Rh2BiSb (P21/c), 121Sb Mössbauer spectrum; r²SCAN; isomer shift at Sb nuclei (InSb standard) 1.28 mm/s; quadrupole coupling eQV_zz at the Sb site -3.52 mm/s; electric field gradient V_zz at Sb 8.04 ×10²¹ V/m²; Sb quadrupolar asymmetry parameter η_Q 0.66
Pd14AgSb (P4/mmm), 121Sb Mössbauer spectrum; r²SCAN; isomer shift at Sb nuclei (InSb standard) 1.74 mm/s; quadrupole coupling eQV_zz at the Sb site 1.02 mm/s; electric field gradient V_zz at Sb -2.33 ×10²¹ V/m²; Sb quadrupolar asymmetry parameter η_Q 0.00
CuI6KSb (C2, monoclinic), 121Sb Mössbauer spectrum; r2SCAN+rVV10; isomer shift at Sb nuclei (InSb standard) -5.22 mm/s; quadrupole coupling eQV_zz at the Sb site -1.35 mm/s; electric field gradient V_zz at Sb 3.09 ×10²¹ V/m²; Sb quadrupolar asymmetry parameter η_Q 0.29
GeIn4Sb2Te (I-42m, tetragonal), 121Sb Mössbauer spectrum; r2SCAN+rVV10; isomer shift at Sb nuclei (InSb standard) 0.48 mm/s; quadrupole coupling eQV_zz at the Sb site -0.60 mm/s; electric field gradient V_zz at Sb 1.38 ×10²¹ V/m²; Sb quadrupolar asymmetry parameter η_Q 0.00
Ba2CdPSb (P2_1/m, monoclinic), 121Sb Mössbauer spectrum; r2SCAN+rVV10; isomer shift at Sb nuclei (InSb standard) 0.78 mm/s; quadrupole coupling eQV_zz at the Sb site 4.94 mm/s; electric field gradient V_zz at Sb -11.3 ×10²¹ V/m²; Sb quadrupolar asymmetry parameter η_Q 0.63
Al2Pd8Sb (Imm2, orthorhombic), 121Sb Mössbauer spectrum; r²SCAN; isomer shift at Sb nuclei (InSb standard) 1.82 mm/s; quadrupole coupling eQV_zz at the Sb site 0.18 mm/s
O6PdSbSr (P312, trigonal), 121Sb Mössbauer spectrum; r²SCAN; isomer shift at Sb nuclei (InSb standard) 7.30 mm/s; quadrupole coupling eQV_zz at the Sb site -2.32 mm/s; electric field gradient V_zz at Sb 5.29 ×10²¹ V/m²; Sb quadrupolar asymmetry parameter η_Q 0.00
SbSe4Ta (C2/m, monoclinic), 121Sb Mössbauer spectrum; r2SCAN+rVV10; isomer shift at Sb nuclei (InSb standard) -5.76 mm/s; quadrupole coupling eQV_zz at the Sb site -2.39 mm/s; electric field gradient V_zz at Sb 5.46 ×10²¹ V/m²; Sb quadrupolar asymmetry parameter η_Q 0.17